Computed values

binary-encounter-Bethe (BEB) theory on Hartree-Fock orbitals with an ωB97M-V threshold gives gaseous SrS (name: strontium monosulfide) (remark: not checked against measurements) a total electron impact ionisation cross-section at 50 eV of 14.0 Å², a total electron impact ionisation cross-section at 70 eV of 12.7 Å², a total electron impact ionisation cross-section at 100 eV of 10.9 Å², a total electron impact ionisation cross-section at 200 eV of 7.36 Å², a total electron impact ionisation cross-section at 500 eV of 3.82 Å² and a total electron impact ionisation cross-section at 1000 eV of 2.20 Å². binary-encounter-Bethe (BEB) theory on Hartree-Fock orbitals with an ωB97M-V threshold gives gaseous Hf(NH2)2(NMe2) (name: diamido(dimethylamido)hafnium) (remark: not checked against measurements; Hartree-Fock's electronic state may differ from DFT's) a total electron impact ionisation cross-section at 50 eV of 17.1 Å², a total electron impact ionisation cross-section at 70 eV of 18.0 Å², a total electron impact ionisation cross-section at 100 eV of 17.4 Å², a total electron impact ionisation cross-section at 200 eV of 13.8 Å², a total electron impact ionisation cross-section at 500 eV of 8.11 Å² and a total electron impact ionisation cross-section at 1000 eV of 4.92 Å². binary-encounter-Bethe (BEB) theory on Hartree-Fock orbitals with an ωB97M-V threshold predicts that gaseous AlH2(AsH3) (name: (arsine)dihydridoaluminium) (remark: not checked against measurements) has a total electron impact ionisation cross-section at 50 eV of 9.89 Å², a total electron impact ionisation cross-section at 70 eV of 9.60 Å², a total electron impact ionisation cross-section at 100 eV of 8.68 Å², a total electron impact ionisation cross-section at 200 eV of 6.21 Å², a total electron impact ionisation cross-section at 500 eV of 3.36 Å² and a total electron impact ionisation cross-section at 1000 eV of 1.97 Å². binary-encounter-Bethe (BEB) theory on Hartree-Fock orbitals with an ωB97M-V threshold predicts that gaseous Fe(C4H6)(CO) (name: (butadiene)(carbonyl)iron) (remark: not checked against measurements; Hartree-Fock's electronic state may differ from DFT's; spin-contaminated) has a total electron impact ionisation cross-section at 50 eV of 13.1 Å², a total electron impact ionisation cross-section at 70 eV of 14.3 Å², a total electron impact ionisation cross-section at 100 eV of 14.3 Å², a total electron impact ionisation cross-section at 200 eV of 12.0 Å², a total electron impact ionisation cross-section at 500 eV of 7.45 Å² and a total electron impact ionisation cross-section at 1000 eV of 4.63 Å². binary-encounter-Bethe (BEB) theory on Hartree-Fock orbitals with an ωB97M-V threshold gives gaseous AsEt2 (name: diethylarsenic) (remark: not checked against measurements) a total electron impact ionisation cross-section at 50 eV of 14.8 Å², a total electron impact ionisation cross-section at 70 eV of 15.3 Å², a total electron impact ionisation cross-section at 100 eV of 14.6 Å², a total electron impact ionisation cross-section at 200 eV of 11.2 Å², a total electron impact ionisation cross-section at 500 eV of 6.43 Å² and a total electron impact ionisation cross-section at 1000 eV of 3.86 Å². binary-encounter-Bethe (BEB) theory on Hartree-Fock orbitals with an ωB97M-V threshold gives gaseous Hf(NMe2)2(OMe) (name: bis(dimethylamido)(methoxo)hafnium) (remark: not checked against measurements; Hartree-Fock's electronic state may differ from DFT's) a total electron impact ionisation cross-section at 50 eV of 23.1 Å², a total electron impact ionisation cross-section at 70 eV of 24.5 Å², a total electron impact ionisation cross-section at 100 eV of 24.0 Å², a total electron impact ionisation cross-section at 200 eV of 19.2 Å², a total electron impact ionisation cross-section at 500 eV of 11.3 Å² and a total electron impact ionisation cross-section at 1000 eV of 6.87 Å². binary-encounter-Bethe (BEB) theory on Hartree-Fock orbitals with an ωB97M-V threshold predicts that gaseous GaMeEt (name: ethyl(methyl)gallium) (remark: not checked against measurements) has a total electron impact ionisation cross-section at 50 eV of 11.6 Å², a total electron impact ionisation cross-section at 70 eV of 12.1 Å², a total electron impact ionisation cross-section at 100 eV of 11.7 Å², a total electron impact ionisation cross-section at 200 eV of 9.25 Å², a total electron impact ionisation cross-section at 500 eV of 5.54 Å² and a total electron impact ionisation cross-section at 1000 eV of 3.43 Å². binary-encounter-Bethe (BEB) theory on Hartree-Fock orbitals with an ωB97M-V threshold predicts that gaseous GaMe(OiPr) (name: isopropoxo(methyl)gallium) (remark: not checked against measurements) has a total electron impact ionisation cross-section at 50 eV of 14.3 Å², a total electron impact ionisation cross-section at 70 eV of 15.3 Å², a total electron impact ionisation cross-section at 100 eV of 15.1 Å², a total electron impact ionisation cross-section at 200 eV of 12.3 Å², a total electron impact ionisation cross-section at 500 eV of 7.45 Å² and a total electron impact ionisation cross-section at 1000 eV of 4.61 Å². binary-encounter-Bethe (BEB) theory on Hartree-Fock orbitals with an ωB97M-V threshold gives gaseous Al(iPr)Cl (name: chloro(isopropyl)aluminium) (remark: not checked against measurements) a total electron impact ionisation cross-section at 50 eV of 14.0 Å², a total electron impact ionisation cross-section at 70 eV of 14.5 Å², a total electron impact ionisation cross-section at 100 eV of 13.8 Å², a total electron impact ionisation cross-section at 200 eV of 10.6 Å², a total electron impact ionisation cross-section at 500 eV of 6.06 Å² and a total electron impact ionisation cross-section at 1000 eV of 3.63 Å². binary-encounter-Bethe (BEB) theory on Hartree-Fock orbitals with an ωB97M-V threshold predicts that gaseous W(C2Me2)(CO)4 (name: (2-butyne)tetracarbonyltungsten) (remark: not checked against measurements; Hartree-Fock's electronic state may differ from DFT's) has a total electron impact ionisation cross-section at 50 eV of 22.3 Å², a total electron impact ionisation cross-section at 70 eV of 24.2 Å², a total electron impact ionisation cross-section at 100 eV of 24.1 Å², a total electron impact ionisation cross-section at 200 eV of 19.9 Å², a total electron impact ionisation cross-section at 500 eV of 12.1 Å² and a total electron impact ionisation cross-section at 1000 eV of 7.42 Å². binary-encounter-Bethe (BEB) theory on Hartree-Fock orbitals with an ωB97M-V threshold gives gaseous GaMe(NHtBu) (name: (tert-butylamido)(methyl)gallium) (remark: not checked against measurements) a total electron impact ionisation cross-section at 50 eV of 17.8 Å², a total electron impact ionisation cross-section at 70 eV of 18.9 Å², a total electron impact ionisation cross-section at 100 eV of 18.4 Å², a total electron impact ionisation cross-section at 200 eV of 14.7 Å², a total electron impact ionisation cross-section at 500 eV of 8.83 Å² and a total electron impact ionisation cross-section at 1000 eV of 5.44 Å². binary-encounter-Bethe (BEB) theory on Hartree-Fock orbitals with an ωB97M-V threshold predicts that gaseous HfI3 (name: hafnium triiodide) (remark: not checked against measurements; Hartree-Fock's electronic state may differ from DFT's) has a total electron impact ionisation cross-section at 50 eV of 19.5 Å², a total electron impact ionisation cross-section at 70 eV of 19.1 Å², a total electron impact ionisation cross-section at 100 eV of 17.5 Å², a total electron impact ionisation cross-section at 200 eV of 12.8 Å², a total electron impact ionisation cross-section at 500 eV of 7.04 Å² and a total electron impact ionisation cross-section at 1000 eV of 4.16 Å². binary-encounter-Bethe (BEB) theory on Hartree-Fock orbitals with an ωB97M-V threshold predicts that gaseous W(C2H4)(CO)4 (name: tetracarbonyl(ethylene)tungsten) (remark: not checked against measurements; Hartree-Fock's electronic state may differ from DFT's) has a total electron impact ionisation cross-section at 50 eV of 18.5 Å², a total electron impact ionisation cross-section at 70 eV of 20.2 Å², a total electron impact ionisation cross-section at 100 eV of 20.2 Å², a total electron impact ionisation cross-section at 200 eV of 16.8 Å², a total electron impact ionisation cross-section at 500 eV of 10.2 Å² and a total electron impact ionisation cross-section at 1000 eV of 6.31 Å². binary-encounter-Bethe (BEB) theory on Hartree-Fock orbitals with an ωB97M-V threshold gives gaseous GeEt2 (name: diethylgermanium) (remark: not checked against measurements) a total electron impact ionisation cross-section at 50 eV of 14.8 Å², a total electron impact ionisation cross-section at 70 eV of 15.2 Å², a total electron impact ionisation cross-section at 100 eV of 14.5 Å², a total electron impact ionisation cross-section at 200 eV of 11.1 Å², a total electron impact ionisation cross-section at 500 eV of 6.36 Å² and a total electron impact ionisation cross-section at 1000 eV of 3.81 Å². binary-encounter-Bethe (BEB) theory on Hartree-Fock orbitals with an ωB97M-V threshold gives gaseous TiMeCl (name: chloro(methyl)titanium) (remark: not checked against measurements; Hartree-Fock's electronic state may differ from DFT's) a total electron impact ionisation cross-section at 50 eV of 9.86 Å², a total electron impact ionisation cross-section at 70 eV of 10.3 Å², a total electron impact ionisation cross-section at 100 eV of 9.90 Å², a total electron impact ionisation cross-section at 200 eV of 7.80 Å², a total electron impact ionisation cross-section at 500 eV of 4.56 Å² and a total electron impact ionisation cross-section at 1000 eV of 2.76 Å². binary-encounter-Bethe (BEB) theory on Hartree-Fock orbitals with an ωB97M-V threshold predicts that gaseous Al(NEtMe)2 (name: bis(ethylmethylamido)aluminium) (remark: not checked against measurements) has a total electron impact ionisation cross-section at 50 eV of 22.4 Å², a total electron impact ionisation cross-section at 70 eV of 23.7 Å², a total electron impact ionisation cross-section at 100 eV of 22.9 Å², a total electron impact ionisation cross-section at 200 eV of 18.1 Å², a total electron impact ionisation cross-section at 500 eV of 10.5 Å² and a total electron impact ionisation cross-section at 1000 eV of 6.36 Å². binary-encounter-Bethe (BEB) theory on Hartree-Fock orbitals with an ωB97M-V threshold predicts that gaseous RhCp(NCMe) (name: (acetonitrile)(cyclopentadienyl)rhodium) (remark: not checked against measurements; Hartree-Fock's electronic state may differ from DFT's) has a total electron impact ionisation cross-section at 50 eV of 23.2 Å², a total electron impact ionisation cross-section at 70 eV of 24.3 Å², a total electron impact ionisation cross-section at 100 eV of 23.7 Å², a total electron impact ionisation cross-section at 200 eV of 18.9 Å², a total electron impact ionisation cross-section at 500 eV of 11.2 Å² and a total electron impact ionisation cross-section at 1000 eV of 6.82 Å². binary-encounter-Bethe (BEB) theory on Hartree-Fock orbitals with an ωB97M-V threshold gives gaseous SiCl2(NMe2) (name: dichloro(dimethylamido)silicon) (remark: not checked against measurements) a total electron impact ionisation cross-section at 50 eV of 15.4 Å², a total electron impact ionisation cross-section at 70 eV of 16.3 Å², a total electron impact ionisation cross-section at 100 eV of 15.8 Å², a total electron impact ionisation cross-section at 200 eV of 12.3 Å², a total electron impact ionisation cross-section at 500 eV of 7.14 Å² and a total electron impact ionisation cross-section at 1000 eV of 4.30 Å². binary-encounter-Bethe (BEB) theory on Hartree-Fock orbitals with an ωB97M-V threshold gives gaseous Ga(iPr)2 (name: diisopropylgallium) (remark: not checked against measurements) a total electron impact ionisation cross-section at 50 eV of 18.9 Å², a total electron impact ionisation cross-section at 70 eV of 19.9 Å², a total electron impact ionisation cross-section at 100 eV of 19.2 Å², a total electron impact ionisation cross-section at 200 eV of 15.2 Å², a total electron impact ionisation cross-section at 500 eV of 9.03 Å² and a total electron impact ionisation cross-section at 1000 eV of 5.54 Å². binary-encounter-Bethe (BEB) theory on Hartree-Fock orbitals with an ωB97M-V threshold predicts that gaseous AlHPh (name: hydrido(phenyl)aluminium) (remark: not checked against measurements) has a total electron impact ionisation cross-section at 50 eV of 15.8 Å², a total electron impact ionisation cross-section at 70 eV of 16.3 Å², a total electron impact ionisation cross-section at 100 eV of 15.6 Å², a total electron impact ionisation cross-section at 200 eV of 12.0 Å², a total electron impact ionisation cross-section at 500 eV of 6.90 Å² and a total electron impact ionisation cross-section at 1000 eV of 4.15 Å². binary-encounter-Bethe (BEB) theory on Hartree-Fock orbitals with an ωB97M-V threshold gives gaseous Mo(O)Me (name: methyloxomolybdenum) (remark: not checked against measurements; Hartree-Fock's electronic state may differ from DFT's) a total electron impact ionisation cross-section at 50 eV of 8.56 Å², a total electron impact ionisation cross-section at 70 eV of 9.09 Å², a total electron impact ionisation cross-section at 100 eV of 8.94 Å², a total electron impact ionisation cross-section at 200 eV of 7.27 Å², a total electron impact ionisation cross-section at 500 eV of 4.36 Å² and a total electron impact ionisation cross-section at 1000 eV of 2.67 Å². binary-encounter-Bethe (BEB) theory on Hartree-Fock orbitals with an ωB97M-V threshold predicts that gaseous MoCp2H2 (name: bis(cyclopentadienyl)dihydridomolybdenum) (remark: not checked against measurements; Hartree-Fock's electronic state may differ from DFT's) has a total electron impact ionisation cross-section at 50 eV of 27.2 Å², a total electron impact ionisation cross-section at 70 eV of 28.5 Å², a total electron impact ionisation cross-section at 100 eV of 27.5 Å², a total electron impact ionisation cross-section at 200 eV of 21.6 Å², a total electron impact ionisation cross-section at 500 eV of 12.6 Å² and a total electron impact ionisation cross-section at 1000 eV of 7.64 Å². binary-encounter-Bethe (BEB) theory on Hartree-Fock orbitals with an ωB97M-V threshold predicts that gaseous Nb(NtBu)(OH)2 (name: (tert-butylimido)dihydroxoniobium) (remark: not checked against measurements; Hartree-Fock's electronic state may differ from DFT's) has a total electron impact ionisation cross-section at 50 eV of 18.8 Å², a total electron impact ionisation cross-section at 70 eV of 20.3 Å², a total electron impact ionisation cross-section at 100 eV of 20.1 Å², a total electron impact ionisation cross-section at 200 eV of 16.3 Å², a total electron impact ionisation cross-section at 500 eV of 9.78 Å² and a total electron impact ionisation cross-section at 1000 eV of 5.98 Å². binary-encounter-Bethe (BEB) theory on Hartree-Fock orbitals with an ωB97M-V threshold gives gaseous Mg(SH) (name: (sulfanyl)magnesium) (remark: not checked against measurements) a total electron impact ionisation cross-section at 50 eV of 8.17 Å², a total electron impact ionisation cross-section at 70 eV of 7.80 Å², a total electron impact ionisation cross-section at 100 eV of 6.97 Å², a total electron impact ionisation cross-section at 200 eV of 4.92 Å², a total electron impact ionisation cross-section at 500 eV of 2.64 Å² and a total electron impact ionisation cross-section at 1000 eV of 1.54 Å². binary-encounter-Bethe (BEB) theory on Hartree-Fock orbitals with an ωB97M-V threshold gives gaseous Mo(C2H4)(CO) (name: carbonyl(ethylene)molybdenum) (remark: not checked against measurements; Hartree-Fock's electronic state may differ from DFT's; a ground state's spin is unsure) a total electron impact ionisation cross-section at 50 eV of 13.3 Å², a total electron impact ionisation cross-section at 70 eV of 13.9 Å², a total electron impact ionisation cross-section at 100 eV of 13.5 Å², a total electron impact ionisation cross-section at 200 eV of 10.8 Å², a total electron impact ionisation cross-section at 500 eV of 6.38 Å² and a total electron impact ionisation cross-section at 1000 eV of 3.88 Å². binary-encounter-Bethe (BEB) theory on Hartree-Fock orbitals with an ωB97M-V threshold predicts that gaseous BiS (name: bismuth monosulfide) (remark: not checked against measurements) has a total electron impact ionisation cross-section at 50 eV of 8.97 Å², a total electron impact ionisation cross-section at 70 eV of 8.68 Å², a total electron impact ionisation cross-section at 100 eV of 7.83 Å², a total electron impact ionisation cross-section at 200 eV of 5.58 Å², a total electron impact ionisation cross-section at 500 eV of 3.02 Å² and a total electron impact ionisation cross-section at 1000 eV of 1.77 Å². binary-encounter-Bethe (BEB) theory on Hartree-Fock orbitals with an ωB97M-V threshold gives gaseous Nb(OH)4 (name: tetrahydroxoniobium) (remark: not checked against measurements; Hartree-Fock's electronic state may differ from DFT's) a total electron impact ionisation cross-section at 50 eV of 9.80 Å², a total electron impact ionisation cross-section at 70 eV of 11.0 Å², a total electron impact ionisation cross-section at 100 eV of 11.3 Å², a total electron impact ionisation cross-section at 200 eV of 9.69 Å², a total electron impact ionisation cross-section at 500 eV of 6.07 Å² and a total electron impact ionisation cross-section at 1000 eV of 3.77 Å². binary-encounter-Bethe (BEB) theory on Hartree-Fock orbitals with an ωB97M-V threshold predicts that gaseous Co(allyl) (name: (allyl)cobalt) (remark: not checked against measurements; its ionization threshold is unsure; Hartree-Fock's electronic state may differ from DFT's) has a total electron impact ionisation cross-section at 50 eV of 10.6 Å², a total electron impact ionisation cross-section at 70 eV of 11.2 Å², a total electron impact ionisation cross-section at 100 eV of 11.1 Å², a total electron impact ionisation cross-section at 200 eV of 9.30 Å², a total electron impact ionisation cross-section at 500 eV of 5.82 Å² and a total electron impact ionisation cross-section at 1000 eV of 3.65 Å². binary-encounter-Bethe (BEB) theory on Hartree-Fock orbitals with an ωB97M-V threshold predicts that gaseous SiMe2(SiH3) (name: dimethyl(silyl)silicon) (remark: not checked against measurements) has a total electron impact ionisation cross-section at 50 eV of 13.7 Å², a total electron impact ionisation cross-section at 70 eV of 13.9 Å², a total electron impact ionisation cross-section at 100 eV of 13.1 Å², a total electron impact ionisation cross-section at 200 eV of 9.83 Å², a total electron impact ionisation cross-section at 500 eV of 5.52 Å² and a total electron impact ionisation cross-section at 1000 eV of 3.29 Å². binary-encounter-Bethe (BEB) theory on Hartree-Fock orbitals with an ωB97M-V threshold predicts that gaseous Ta(OMe)4 (name: tetramethoxotantalum) (remark: not checked against measurements; Hartree-Fock's electronic state may differ from DFT's) has a total electron impact ionisation cross-section at 50 eV of 19.2 Å², a total electron impact ionisation cross-section at 70 eV of 21.0 Å², a total electron impact ionisation cross-section at 100 eV of 21.1 Å², a total electron impact ionisation cross-section at 200 eV of 17.5 Å², a total electron impact ionisation cross-section at 500 eV of 10.6 Å² and a total electron impact ionisation cross-section at 1000 eV of 6.54 Å². binary-encounter-Bethe (BEB) theory on Hartree-Fock orbitals with an ωB97M-V threshold gives gaseous Pt(acac) (name: (acetylacetonato)platinum) (remark: not checked against measurements; Hartree-Fock's electronic state may differ from DFT's) a total electron impact ionisation cross-section at 50 eV of 19.0 Å², a total electron impact ionisation cross-section at 70 eV of 20.4 Å², a total electron impact ionisation cross-section at 100 eV of 20.3 Å², a total electron impact ionisation cross-section at 200 eV of 16.6 Å², a total electron impact ionisation cross-section at 500 eV of 10.0 Å² and a total electron impact ionisation cross-section at 1000 eV of 6.15 Å². binary-encounter-Bethe (BEB) theory on Hartree-Fock orbitals with an ωB97M-V threshold gives gaseous GaMe(NMe3) (name: methyl(trimethylamine)gallium) (remark: not checked against measurements) a total electron impact ionisation cross-section at 50 eV of 16.4 Å², a total electron impact ionisation cross-section at 70 eV of 17.2 Å², a total electron impact ionisation cross-section at 100 eV of 16.6 Å², a total electron impact ionisation cross-section at 200 eV of 13.2 Å², a total electron impact ionisation cross-section at 500 eV of 7.88 Å² and a total electron impact ionisation cross-section at 1000 eV of 4.85 Å².